We ran DFT-PBE on CrN (chromium mononitride) (R-3m, no. 166) and found that its net magnetization is 0.04 μB per atom.

When KCuCoS2 (I-4m2, no. 119) is calculated with DFT-r2SCAN, the net magnetization is 0.00 μB per atom.

We ran r²SCAN+rVV10 on Ba3HgSn2 (Pmn21, no. 31) and found that its net magnetization is 0.00 μB per atom.

When ThNiSb (Pnma) is calculated with DFT-r2SCAN, the net magnetization is 0.00 μB per atom.

We ran r²SCAN+rVV10 on KLi4Br5 (R-3m, no. 166) and found that its net magnetization is 0.00 μB per atom.

We ran DFT-r2SCAN on SrCo2Ga2 (I4/mmm, no. 139) and found that its net magnetization is 0.00 μB per atom.

When AuBe2 (I4/mmm) is calculated with DFT-r2SCAN, the net magnetization is 0.00 μB per atom.

We ran DFT-r2SCAN on LaTaN3 (Pbam, no. 55) and found that its net magnetization is 0.00 μB per atom.